Relaxed structures from a DFT study of benzene adsorbed on bare monoclinic HfO2(-111)

They can include metastable forms and reference structures, such as a clean host or a free molecule. Learned potentials proposed many of the starting structures, and made any amorphous part.

A slab (C6H6Hf36O72), relaxed in r2SCAN+rVV10 with the first 36 atoms held:
120
Lattice="11.8704 0 0 -4.9449 11.0328 0 0 0 30" pbc="T T F"
O 7.925 3.174 5
O 2.319 6.852 5
O -3.286 10.529 5
O 10.59 0.415 5.448
O 4.985 4.093 5.448
O -0.62 7.771 5.448
O 4.385 0.5 5.553
O -1.22 4.177 5.553
O 5.045 7.855 5.553
O 8.164 0.628 5.949
Hf 9.442 2.306 5.904
O 2.559 4.306 5.949
Hf 3.837 5.984 5.904
O -3.046 7.983 5.949
Hf -1.768 9.662 5.904
O 1.771 1.988 6.135
O 8.036 5.665 6.135
O 2.431 9.343 6.135
Hf 3.791 2.556 6.16
Hf -1.815 6.234 6.16
Hf 4.451 9.911 6.16
Hf 6.25 0.095 6.445
Hf 0.579 0.316 6.425
Hf 0.645 3.773 6.445
Hf 6.844 3.994 6.425
Hf 6.91 7.45 6.445
Hf 1.239 7.671 6.425
O 5.826 2.099 6.943
O 0.221 5.776 6.943
O 6.486 9.454 6.943
O -0.571 2.208 7.154
O 5.695 5.886 7.154
O 0.089 9.564 7.154
O 8.513 3.061 7.492
O 2.908 6.738 7.492
O -2.697 10.416 7.492
O 3.735 2.896 8.132
O -1.869 6.567 8.128
O 4.397 10.244 8.13
O 6.637 0.181 8.496
O 1.034 3.86 8.499
O 7.294 7.538 8.496
O 0.226 0.262 8.732
O 6.489 3.941 8.734
O 0.886 7.616 8.734
Hf 5.486 2.025 9.028
Hf -0.114 5.699 9.034
Hf 6.146 9.377 9.032
O 4.215 0.429 9.195
O -1.386 4.105 9.205
O 4.872 7.785 9.203
Hf -0.286 2.236 9.274
Hf 5.977 5.92 9.281
Hf 0.373 9.594 9.272
Hf 8.539 3.539 9.497
Hf 2.932 7.21 9.505
Hf -2.671 10.895 9.5
O 9.641 1.669 9.568
O 4.039 5.348 9.583
O -1.567 9.027 9.577
Hf 8.372 0.079 9.737
Hf -2.841 7.433 9.735
Hf 2.762 3.757 9.751
O 1.764 1.837 10.043
O 8.029 5.514 10.04
O 2.421 9.191 10.04
O 7.221 1.921 10.275
O 1.619 5.599 10.292
O -3.989 9.276 10.279
O 4.511 2.878 10.639
O -1.098 6.565 10.626
O 5.181 10.244 10.641
O -0.271 2.679 11.288
O 6.022 6.417 11.285
O 0.402 10.076 11.283
O 8.832 3.568 11.617
O 3.205 7.263 11.641
O -2.384 10.927 11.623
O 8.032 0.002 11.822
O 2.405 3.668 11.84
O -3.173 7.358 11.826
Hf 7.613 2 12.327
Hf 7.678 5.461 12.345
Hf 2.076 9.134 12.33
Hf -3.6 9.36 12.331
Hf 1.415 1.78 12.354
Hf 2.016 5.682 12.362
Hf 4.472 3.215 12.601
O 6.497 3.783 12.638
Hf -1.146 6.895 12.591
O 0.86 7.468 12.613
Hf 5.129 10.581 12.61
O 0.224 0.112 12.657
O 5.707 1.46 12.843
O 0.069 5.138 12.763
O 6.361 8.831 12.847
Hf -1.193 3.47 12.858
Hf 5.078 7.142 12.889
Hf -0.523 10.819 12.875
O 3.967 5.24 13.06
O 9.469 1.597 13.231
O -1.739 8.957 13.229
O 3.27 1.677 13.342
O -2.337 5.362 13.334
O 3.933 9.062 13.321
O 0.33 2.616 13.786
O 6.616 6.282 13.782
O 0.993 9.936 13.779
H 0.727 5.928 15.143
H 2.143 7.97 15.233
C 1.785 5.846 15.359
C 2.579 6.994 15.425
H 1.708 3.707 15.557
C 2.331 4.592 15.641
C 3.926 6.879 15.766
H 4.54 7.772 15.841
C 3.671 4.492 16.002
C 4.468 5.63 16.063
H 4.094 3.52 16.235
H 5.519 5.549 16.31

A slab (C6H6Hf36O72), relaxed in r2SCAN+rVV10 with the first 36 atoms held:
120
Lattice="11.8704 0 0 -4.9449 11.0328 0 0 0 30" pbc="T T F"
O 7.925 3.174 5
O 2.319 6.852 5
O -3.286 10.529 5
O 10.59 0.415 5.448
O 4.985 4.093 5.448
O -0.62 7.771 5.448
O 4.385 0.5 5.553
O -1.22 4.177 5.553
O 5.045 7.855 5.553
O 8.164 0.628 5.949
Hf 9.442 2.306 5.904
O 2.559 4.306 5.949
Hf 3.837 5.984 5.904
O -3.046 7.983 5.949
Hf -1.768 9.662 5.904
O 1.771 1.988 6.135
O 8.036 5.665 6.135
O 2.431 9.343 6.135
Hf 3.791 2.556 6.16
Hf -1.815 6.234 6.16
Hf 4.451 9.911 6.16
Hf 6.25 0.095 6.445
Hf 0.579 0.316 6.425
Hf 0.645 3.773 6.445
Hf 6.844 3.994 6.425
Hf 6.91 7.45 6.445
Hf 1.239 7.671 6.425
O 5.826 2.099 6.943
O 0.221 5.776 6.943
O 6.486 9.454 6.943
O -0.571 2.208 7.154
O 5.695 5.886 7.154
O 0.089 9.564 7.154
O 8.513 3.061 7.492
O 2.908 6.738 7.492
O -2.697 10.416 7.492
O 3.738 2.899 8.13
O -1.866 6.571 8.13
O 4.398 10.257 8.131
O 6.637 0.182 8.498
O 1.033 3.86 8.497
O 7.298 7.536 8.495
O 0.226 0.264 8.734
O 6.491 3.94 8.736
O 0.887 7.618 8.734
Hf 5.485 2.027 9.042
Hf -0.117 5.698 9.033
Hf 6.144 9.38 9.031
O 4.214 0.429 9.191
O -1.393 4.109 9.194
O 4.87 7.788 9.177
Hf -0.285 2.242 9.271
Hf 5.978 5.918 9.271
Hf 0.374 9.596 9.271
Hf 8.538 3.532 9.504
Hf 2.935 7.22 9.497
Hf -2.671 10.894 9.498
O 9.649 1.67 9.581
O 4.042 5.352 9.589
O -1.567 9.024 9.572
Hf 8.369 0.084 9.745
Hf 2.772 3.753 9.748
Hf -2.837 7.436 9.736
O 1.762 1.839 10.044
O 8.029 5.514 10.042
O 2.425 9.197 10.043
O 7.226 1.918 10.282
O 1.618 5.597 10.28
O -3.992 9.272 10.276
O 4.493 2.868 10.644
O -1.088 6.559 10.645
O 5.171 10.232 10.646
O -0.248 2.742 11.275
O 6.023 6.459 11.263
O 0.4 10.072 11.278
O 8.84 3.568 11.629
O 3.224 7.257 11.618
O -2.381 10.915 11.61
O 8.031 0.016 11.839
O 2.437 3.689 11.846
O -3.171 7.363 11.826
Hf 1.414 1.784 12.337
Hf 7.682 5.467 12.309
Hf 2.008 5.692 12.33
Hf 2.074 9.145 12.339
Hf -3.599 9.361 12.327
Hf 7.605 2.016 12.355
O 6.458 3.818 12.467
O 0.221 0.118 12.615
Hf 4.463 3.222 12.634
Hf -1.139 6.904 12.614
O 0.88 7.475 12.63
Hf 5.128 10.588 12.612
O 5.684 1.479 12.79
Hf -1.178 3.477 12.864
O 0.096 5.162 12.851
Hf 5.08 7.165 12.857
O 6.365 8.84 12.869
Hf -0.53 10.834 12.861
O 9.505 1.596 13.216
O 3.866 5.306 13.238
O -1.74 8.958 13.231
O 3.253 1.662 13.31
O -2.34 5.365 13.325
O 3.93 9.048 13.327
O 0.337 2.602 13.772
O 6.591 6.259 13.758
O 0.987 9.954 13.768
H 8.038 3.685 15.191
H 5.81 4.713 15.195
C 7.17 3.065 15.404
C 5.902 3.659 15.431
H 8.304 1.264 15.684
C 7.319 1.716 15.698
C 4.792 2.888 15.747
H 3.807 3.341 15.786
C 6.199 0.947 16.027
C 4.944 1.53 16.051
H 1.369 10.924 16.234
H 4.072 0.938 16.304

A slab (C6H6Hf36O72), relaxed in r2SCAN+rVV10 with the first 36 atoms held:
120
Lattice="11.8704 0 0 -4.9449 11.0328 0 0 0 30" pbc="T T F"
O 7.925 3.174 5
O 2.319 6.852 5
O -3.286 10.529 5
O 10.59 0.415 5.448
O 4.985 4.093 5.448
O -0.62 7.771 5.448
O 4.385 0.5 5.553
O -1.22 4.177 5.553
O 5.045 7.855 5.553
O 8.164 0.628 5.949
Hf 9.442 2.306 5.904
O 2.559 4.306 5.949
Hf 3.837 5.984 5.904
O -3.046 7.983 5.949
Hf -1.768 9.662 5.904
O 1.771 1.988 6.135
O 8.036 5.665 6.135
O 2.431 9.343 6.135
Hf 3.791 2.556 6.16
Hf -1.815 6.234 6.16
Hf 4.451 9.911 6.16
Hf 6.25 0.095 6.445
Hf 0.579 0.316 6.425
Hf 0.645 3.773 6.445
Hf 6.844 3.994 6.425
Hf 6.91 7.45 6.445
Hf 1.239 7.671 6.425
O 5.826 2.099 6.943
O 0.221 5.776 6.943
O 6.486 9.454 6.943
O -0.571 2.208 7.154
O 5.695 5.886 7.154
O 0.089 9.564 7.154
O 8.513 3.061 7.492
O 2.908 6.738 7.492
O -2.697 10.416 7.492
O 3.735 2.896 8.132
O -1.869 6.568 8.128
O 4.396 10.244 8.13
O 6.636 0.181 8.496
O 1.034 3.86 8.499
O 7.294 7.538 8.496
O 0.226 0.261 8.732
O 6.489 3.941 8.734
O 0.886 7.616 8.734
Hf 5.485 2.025 9.028
Hf -0.114 5.699 9.034
Hf 6.146 9.377 9.032
O 4.215 0.429 9.195
O -1.386 4.105 9.204
O 4.872 7.785 9.203
Hf -0.286 2.236 9.274
Hf 5.977 5.919 9.281
Hf 0.372 9.594 9.273
Hf 8.539 3.539 9.498
Hf 2.932 7.209 9.505
Hf -2.671 10.895 9.5
O 9.641 1.669 9.568
O 4.039 5.348 9.583
O -1.567 9.026 9.577
Hf 8.372 0.079 9.737
Hf -2.842 7.433 9.735
Hf 2.762 3.757 9.752
O 1.763 1.837 10.043
O 8.029 5.514 10.04
O 2.421 9.191 10.04
O 7.221 1.921 10.275
O 1.619 5.598 10.292
O -3.99 9.276 10.278
O 4.511 2.877 10.639
O -1.099 6.564 10.626
O 5.181 10.243 10.641
O -0.271 2.68 11.288
O 6.021 6.416 11.286
O 0.402 10.077 11.282
O 8.831 3.568 11.617
O 3.205 7.263 11.642
O -2.384 10.927 11.623
O 8.032 0.002 11.822
O 2.405 3.668 11.841
O -3.174 7.358 11.827
Hf 7.612 2 12.327
Hf 7.678 5.46 12.345
Hf 2.076 9.133 12.329
Hf -3.601 9.36 12.331
Hf 1.415 1.78 12.355
Hf 2.015 5.682 12.363
Hf 4.471 3.215 12.602
O 6.496 3.783 12.638
Hf -1.147 6.896 12.591
O 0.859 7.469 12.608
Hf 5.128 10.581 12.61
O 0.224 0.112 12.657
O 5.707 1.46 12.843
O 0.069 5.138 12.766
O 6.361 8.83 12.847
Hf -1.193 3.47 12.859
Hf 5.078 7.142 12.889
Hf -0.524 10.819 12.875
O 3.965 5.239 13.064
O 9.468 1.597 13.231
O -1.74 8.957 13.229
O 3.27 1.677 13.342
O -2.337 5.361 13.335
O 3.932 9.062 13.321
O 0.329 2.615 13.786
O 6.615 6.282 13.783
O 0.991 9.934 13.779
H 0.715 5.992 15.141
H 2.172 8.001 15.234
C 1.771 5.886 15.359
C 2.588 7.017 15.427
H 1.65 3.748 15.557
C 2.289 4.62 15.642
C 3.931 6.874 15.773
H 4.564 7.753 15.85
C 3.626 4.492 16.009
C 4.446 5.613 16.071
H 4.027 3.512 16.242
H 5.493 5.512 16.323

A slab (C6H6Hf36O72), relaxed in r2SCAN+rVV10 with the first 36 atoms held:
120
Lattice="11.8704 0 0 -4.9449 11.0328 0 0 0 30" pbc="T T F"
O 7.925 3.174 5
O 2.319 6.852 5
O -3.286 10.529 5
O 10.59 0.415 5.448
O 4.985 4.093 5.448
O -0.62 7.771 5.448
O 4.385 0.5 5.553
O -1.22 4.177 5.553
O 5.045 7.855 5.553
O 8.164 0.628 5.949
Hf 9.442 2.306 5.904
O 2.559 4.306 5.949
Hf 3.837 5.984 5.904
O -3.046 7.983 5.949
Hf -1.768 9.662 5.904
O 1.771 1.988 6.135
O 8.036 5.665 6.135
O 2.431 9.343 6.135
Hf 3.791 2.556 6.16
Hf -1.815 6.234 6.16
Hf 4.451 9.911 6.16
Hf 6.25 0.095 6.445
Hf 0.579 0.316 6.425
Hf 0.645 3.773 6.445
Hf 6.844 3.994 6.425
Hf 6.91 7.45 6.445
Hf 1.239 7.671 6.425
O 5.826 2.099 6.943
O 0.221 5.776 6.943
O 6.486 9.454 6.943
O -0.571 2.208 7.154
O 5.695 5.886 7.154
O 0.089 9.564 7.154
O 8.513 3.061 7.492
O 2.908 6.738 7.492
O -2.697 10.416 7.492
O 3.738 2.902 8.13
O -1.867 6.577 8.13
O 4.399 10.248 8.13
O 6.638 0.181 8.495
O 1.032 3.86 8.498
O 7.298 7.538 8.496
O 0.227 0.263 8.734
O 6.491 3.941 8.733
O 0.886 7.618 8.736
Hf 5.484 2.025 9.031
Hf -0.12 5.704 9.042
Hf 6.148 9.376 9.033
O 4.21 0.433 9.176
O -1.391 4.106 9.19
O 4.872 7.786 9.193
Hf -0.286 2.241 9.271
Hf 5.981 5.92 9.271
Hf 0.372 9.596 9.27
Hf 8.54 3.539 9.498
Hf 2.932 7.21 9.504
Hf -2.671 10.898 9.497
O 9.643 1.669 9.573
O 4.044 5.348 9.581
O -1.563 9.03 9.59
Hf 8.374 0.081 9.736
Hf 2.764 3.761 9.745
Hf -2.833 7.431 9.748
O 1.764 1.843 10.043
O 8.027 5.517 10.044
O 2.424 9.192 10.042
O 7.218 1.917 10.276
O 1.622 5.596 10.282
O -3.987 9.275 10.28
O 4.511 2.877 10.646
O -1.113 6.545 10.644
O 5.177 10.236 10.645
O -0.26 2.718 11.278
O 6.018 6.421 11.275
O 0.418 10.138 11.263
O 8.829 3.56 11.61
O 3.235 7.247 11.629
O -2.381 10.936 11.618
O 8.039 0.008 11.826
O 2.426 3.694 11.839
O -3.169 7.367 11.845
Hf 1.413 1.791 12.339
Hf 7.612 2.006 12.327
Hf 7.68 5.463 12.337
Hf 2.076 9.145 12.31
Hf -3.598 9.37 12.33
Hf 2 5.694 12.353
O 0.853 7.496 12.464
O 0.219 0.121 12.63
Hf 4.468 3.233 12.612
O 6.486 3.796 12.614
Hf -1.142 6.9 12.634
Hf 5.126 10.582 12.614
O 0.081 5.158 12.793
O 5.706 1.485 12.869
Hf -1.189 3.48 12.862
Hf 5.087 7.155 12.864
O 6.361 8.84 12.851
Hf -0.525 10.843 12.857
O 9.471 1.604 13.231
O 3.902 5.275 13.213
O -1.74 8.984 13.237
O 3.27 1.694 13.327
O -2.351 5.34 13.31
O 3.925 9.044 13.326
O 0.327 2.6 13.769
O 6.602 6.28 13.772
O 0.984 9.934 13.758
H 2.363 7.51 15.197
H 0.081 8.402 15.221
C 1.536 6.836 15.41
C 0.235 7.352 15.445
H 2.776 5.104 15.672
C 1.766 5.496 15.689
C -0.826 6.514 15.759
H -1.837 6.907 15.805
C 0.693 4.657 16.009
C -0.593 5.164 16.044
H 0.869 3.607 16.2
H -1.427 4.517 16.293
